With r²SCAN+U, we obtain for a random alloy of Ta2V0.25Cr0.75O6 (space group P42/mnm) a mixing energy of -4.5 meV/atom, an interaction parameter of -0.214 eV per shared site, a density of 8.09 g/cm³ and a volume above Vegard's law of -0.1 %. Calculations on a statistically disordered mixed crystal of AlP0.892As0.108 (space group F-43m, cubic) with r2SCAN meta-GGA yield a mixing energy of 2.0 meV/atom, an interaction parameter of 0.041 eV per shared site, a density of 2.50 g/cm³ and a volume above Vegard's law of -0.1 %. With r2SCAN meta-GGA, we obtain for a statistically disordered mixed crystal of In0.883Al0.117N (space group P6_3mc, hexagonal) a mixing energy of 23.6 meV/atom, an interaction parameter of 0.459 eV per shared site, a density of 6.61 g/cm³ and a volume above Vegard's law of -0.2 %. Calculations on a statistically disordered mixed crystal of SrSi0.375Ge0.625O3 (space group C2/c, monoclinic) with r2SCAN meta-GGA yield a mixing energy of 3.2 meV/atom, an interaction parameter of 0.068 eV per shared site, a density of 4.08 g/cm³ and a volume above Vegard's law of 0.1 %. With r²SCAN+rVV10, we obtain for a statistically disordered mixed crystal of CdTe0.743Se0.257 (space group F-43m, cubic) a mixing energy of 7.5 meV/atom, an interaction parameter of 0.079 eV per shared site, a density of 5.74 g/cm³ and a volume above Vegard's law of -0.2 %. Calculations on a statistically disordered mixed crystal of Ga1.5As0.5O3 (space group C2/m, monoclinic) with r2SCAN meta-GGA (remark: The cell didn't keep the structure that is given, since its atoms moved up to 1.1 Å from their sites, so its values are those of a distorted form) yield a mixing energy of 65.7 meV/atom, an interaction parameter of 0.876 eV per shared site, a density of 5.54 g/cm³ and a volume above Vegard's law of -3.8 %. With r2SCAN meta-GGA, we obtain for a statistically disordered mixed crystal of Y1.25Er3.75Si3 (space group P6_3/mcm, hexagonal) a mixing energy of 1.9 meV/atom, an interaction parameter of 0.016 eV per shared site, a density of 7.16 g/cm³ and a volume above Vegard's law of 0.0 %. With r2SCAN meta-GGA, we obtain for a random alloy of In0.5Sc1.5O3 (space group Ia-3) a mixing energy of 19.5 meV/atom, an interaction parameter of 0.259 eV per shared site, a density of 4.70 g/cm³ and a volume above Vegard's law of 0.2 %. Calculations on a statistically disordered mixed crystal of CuAl0.875In0.125S2 (space group I-42d, tetragonal) with r2SCAN meta-GGA yield a mixing energy of 4.3 meV/atom, an interaction parameter of 0.156 eV per shared site, a density of 3.68 g/cm³ and a volume above Vegard's law of 0.0 %. With r²SCAN+rVV10, we obtain for a statistically disordered mixed crystal of CdS0.25Te0.75 (space group P6_3mc, hexagonal) a mixing energy of 21.3 meV/atom, an interaction parameter of 0.227 eV per shared site, a density of 5.62 g/cm³ and a volume above Vegard's law of -0.4 %. Calculations on a statistically disordered mixed crystal of Ir0.75Rh0.25O2 (space group P4_2/mnm, tetragonal) with r2SCAN meta-GGA yield a mixing energy of -13.4 meV/atom, an interaction parameter of -0.214 eV per shared site, a net spin moment of 0.00 μB/atom, a density of 10.59 g/cm³ and a volume above Vegard's law of 0.0 %. Calculations on a statistically disordered mixed crystal of AlSb0.636P0.364 (space group F-43m, cubic) with r²SCAN+rVV10 yield a mixing energy of 49.6 meV/atom, an interaction parameter of 0.429 eV per shared site, a density of 3.75 g/cm³ and a volume above Vegard's law of -0.5 %. Calculations on a statistically disordered mixed crystal of Pd0.5Ir0.5F4 (space group Fdd2, orthorhombic) with r2SCAN meta-GGA yield a mixing energy of -12.1 meV/atom, an interaction parameter of -0.243 eV per shared site, a net spin moment of 0.10 μB/atom, a density of 5.90 g/cm³ and a volume above Vegard's law of 0.3 %. With r2SCAN meta-GGA, we obtain for a random alloy of Al1.875As0.125O3 (space group R-3c) (remark: The semilocal gap was 0.10 eV narrower at other k-points than at the end members' valleys, so the gap is too wide by about that) a mixing energy of 65.6 meV/atom, an interaction parameter of 2.800 eV per shared site, a density of 4.11 g/cm³ and a volume above Vegard's law of -3.6 %. With r2SCAN meta-GGA, we obtain for a random alloy of Hf0.95Sn0.05O2 (space group P21/c) a mixing energy of 7.9 meV/atom, an interaction parameter of 0.496 eV per shared site, a density of 9.95 g/cm³ and a volume above Vegard's law of -0.2 %. Calculations on a statistically disordered mixed crystal of Cu2Cd0.25Mn0.75GeS4 (space group Pmn2_1, orthorhombic) with r2SCAN meta-GGA yield a mixing energy of 1.0 meV/atom, an interaction parameter of 0.043 eV per shared site, a net spin moment of 0.00 μB/atom, a density of 4.29 g/cm³ and a volume above Vegard's law of 0.0 %.